First-principles data

[r²SCAN] Ca5Si2N6 (space group C2/m): magnetization M = 0.00 Bohr magnetons per atom
[HSE06+D3] ordered CdTe0.25Se0.75 (space group P-43m, cubic): magnetization M = 0.00 Bohr magnetons per atom
[r²SCAN] Hf15O32Pd (space group C2, monoclinic): magnetization M = 0.00 Bohr magnetons per atom
[r²SCAN] Pd17Se2 (space group Amm2) (remark: the magnetic order is undecided): magnetization M = 0.24 Bohr magnetons per atom
[HSE06+D3] CdCl2 (space group P-3m1): magnetization M = 0.00 Bohr magnetons per atom
[HSE06] Ho2Ti2O7 (holmium titanate) (space group Fd-3m, cubic) (remark: 4f moments left out): magnetization M = 0.00 Bohr magnetons per atom
[r²SCAN] AlAsO4 (aluminium arsenate) (space group Cmmm, orthorhombic): magnetization M = 0.00 Bohr magnetons per atom
[r2SCAN+rVV10] Cl5CuLa6O13W2 (space group P-1, triclinic): magnetization M = 0.00 Bohr magnetons per atom
[r²SCAN] CoSn (space group Pnma, orthorhombic): magnetization M = 0.00 Bohr magnetons per atom
[HSEsol] B12BeH12 (space group C2/c, monoclinic): magnetization M = 0.00 Bohr magnetons per atom
[PBEsol] NaZr3Pd2N (space group Fd-3m): magnetization M = 0.00 Bohr magnetons per atom
[r²SCAN] CsCo4As12 (space group Im-3): magnetization M = 0.06 Bohr magnetons per atom
[revTPSS] PtGe (platinum monogermanide) (space group P63/mmc, hexagonal): magnetization M = 0.00 Bohr magnetons per atom
[r2SCAN+rVV10] BiO (space group C2/m): magnetization M = 0.00 Bohr magnetons per atom
[r2SCAN+rVV10] CdZnSn2N4 (space group Pmn21): magnetization M = 0.00 Bohr magnetons per atom
[r2SCAN+rVV10] BeCdS2 (space group P41212, tetragonal): magnetization M = 0.00 Bohr magnetons per atom
[r2SCAN+rVV10] Li4Sn (space group P213, cubic): magnetization M = 0.00 Bohr magnetons per atom
[HSE06+D3] ordered Ba0.5Sr0.5Te0.5S0.5 (space group R3m, rhombohedral): magnetization M = 0.00 Bohr magnetons per atom
[r2SCAN+rVV10] CuZnTeI (space group R3m): magnetization M = 0.00 Bohr magnetons per atom
[r2SCAN+rVV10] Bi3InTe6 (space group R3m, rhombohedral): magnetization M = 0.00 Bohr magnetons per atom
[r²SCAN] N3WY (space group Pnma, orthorhombic): magnetization M = 0.00 Bohr magnetons per atom
[r2SCAN+U] VMoO5 (vanadyl molybdate) (space group Pnma, orthorhombic): magnetization M = 0.00 Bohr magnetons per atom
[r²SCAN] Be2SiV3 (space group Cmcm, orthorhombic): magnetization M = 0.00 Bohr magnetons per atom
[HSE06] CdB2O4 (cadmium metaborate) (space group P63, hexagonal): magnetization M = 0.00 Bohr magnetons per atom
[r²SCAN] Co2NiSn3 (space group P6/mmm): magnetization M = 0.00 Bohr magnetons per atom
[r²SCAN] Sr3Pb2SnTe6 (space group C2/m): magnetization M = 0.00 Bohr magnetons per atom
[r2SCAN+rVV10] Cl2Nd3Zn2 (space group I4/mmm, tetragonal) (remark: 4f moments left out; the magnetic order is undecided): magnetization M = 0.00 Bohr magnetons per atom
[r²SCAN] Mg5O7Zn2 (space group C2/m, monoclinic): magnetization M = 0.00 Bohr magnetons per atom
[r²SCAN] Ta9V2S2 (space group I4/mmm): magnetization M = 0.00 Bohr magnetons per atom
[r²SCAN] Cu2In2Se3S (space group C2): magnetization M = 0.00 Bohr magnetons per atom
[r2SCAN+rVV10] CuInSe2 (space group Pmc21): magnetization M = 0.00 Bohr magnetons per atom
[r²SCAN] GaRbS5Zn3 (space group C2/c, monoclinic): magnetization M = 0.00 Bohr magnetons per atom